DFT results

Task: estimate the HSE06 result for MgPt₄Ni₃Pd in Fmm2, No. 42 (remark: doubtful).
Answer: mixing enthalpy with respect to I4/mmm MgPt₄Pd₄ and I4/mmm MgPt₄Ni₄ -38.92 meV per atom